According to r2SCAN+rVV10, Si(nPr)Cl3 adsorbed on Si(100)-(2×1), with one Cl on each dimer atom (coverage 0.85 per nm², intact) has a surface deformation energy of 0.00 eV, an adsorbate preparation energy of 0.00 eV, an adsorbate-surface interaction energy E_int at the adsorbed geometry of -0.40 eV and a nonlocal correlation contribution to the adsorption energy (dispersion) of -0.30 eV.
According to r2SCAN+rVV10, NF3 adsorbed on amorphous SiO2 with 4.1 Si-CH3 per nm² (coverage 0.69 per nm², intact) (remark: one small patch, and a learned potential made the glass; at best metastable, as a reacted form is lower in r2SCAN+rVV10) has a surface deformation energy of 0.01 eV, an adsorbate preparation energy of 0.00 eV, an adsorbate-surface interaction energy E_int at the adsorbed geometry of -0.35 eV, a nonlocal correlation contribution to the adsorption energy (dispersion) of -0.26 eV, a ΔZPVE upon adsorption of 0.02 eV and a highest adsorbate harmonic frequency of 1040 cm-1.
According to r2SCAN+rVV10, WF6 on a-Al2O3 with 7.2 F per nm² (coverage 0.90 per nm², intact) (remark: one small patch, and a learned potential made the glass; the surface is metastable, as it has a lower form; a bond of the surface opens) has a surface deformation energy of 7.31 eV, an adsorbate preparation energy of 5.08 eV, an adsorbate-surface interaction energy E_int at the adsorbed geometry of -14.41 eV and a nonlocal correlation contribution to the adsorption energy (dispersion) of -0.38 eV.
At the r2SCAN+rVV10 level, ZrCp(NMe2)3 adsorbed on amorphous Si3N4 with 4.3 NH2 and 4.3 NH per nm² (coverage 0.86 per nm², intact) (remark: partly dissociated, with a bond stretched by over 18%; one small patch, and a learned potential made the glass; the surface is metastable, as it has a lower form; a bond of the surface opens) shows a surface deformation energy of 2.67 eV, an adsorbate preparation energy of 1.97 eV, an adsorbate-surface interaction energy E_int at the adsorbed geometry of -6.24 eV and a nonlocal correlation contribution to the adsorption energy (dispersion) of -0.87 eV.
At the r2SCAN+rVV10 level, hydroxylated monoclinic HfO2(-111) (2.3 terminal OH and 2.3 bridging OH per nm²) with adsorbed O3 (coverage 0.76 per nm², intact) shows a surface deformation energy of 0.21 eV, an adsorbate preparation energy of 0.07 eV, an adsorbate-surface interaction energy E_int at the adsorbed geometry of -1.25 eV, a nonlocal correlation contribution to the adsorption energy (dispersion) of -0.24 eV, a ΔZPVE upon adsorption of 0.06 eV and a highest adsorbate harmonic frequency of 1165 cm-1.